DFT results

According to HSE06 on r2SCAN geometries, an In atom (bonded to 5 O; 3.47 Å from the defect) at interstitial H (charge -1; as H on metal; nearest metals Ga at 1.6 Å, Zn at 2.0 Å, Ga at 2.6 Å, Zn at 3.1 Å and In at 3.2 Å) in underdense amorphous InGaZnO4 of density 5.53 g/cm³ (remark: such values missed their lab check, which had only other elements; a learned potential made the glass; usually not the lowest form at this charge) has a quadrupole coupling C_Q of ¹¹⁵In of -225 MHz. At the HSE06 on r2SCAN geometries level, an In atom (bonded to 5 O at 2.04 to 2.21 Å) in amorphous indium gallium oxide with an atomic In:Ga ratio of 1:1 (defect-free, melt-quenched sample 1) (remark: such values missed their lab check, which had only other elements; a learned potential made the glass) shows a quadrupole coupling C_Q of ¹¹⁵In of -160 MHz. According to r2SCAN meta-GGA, an In atom (neighbours O at 2.03, 2.05, 2.12, 2.23 and 2.43 Å; nearest metal Zn at 3.15 Å; 2.76 Å from the defect) at interstitial H (charge +1; as a hydroxyl; nearest metals Zn at 2.4 Å, Zn at 2.5 Å, In at 2.8 Å, Ga at 3.0 Å and In at 3.1 Å) in amorphous indium gallium zinc oxide with an atomic ratio of In:Ga:Zn = 2:1:2 (remark: such values missed their lab check, which had only other elements; a learned potential made the glass) has a quadrupole coupling C_Q of ¹¹⁵In of -295 MHz and a field-gradient asymmetry η of 0.79. At the HSE06 on r2SCAN geometries level, an In atom (bonded to 5 O at 2.08 to 2.24 Å) in amorphous indium gallium oxide with an atomic In:Ga ratio of 3:1 (defect-free, melt-quenched sample 3) (remark: such values missed their lab check, which had only other elements; a learned potential made the glass) shows a quadrupole coupling C_Q of ¹¹⁵In of -207 MHz.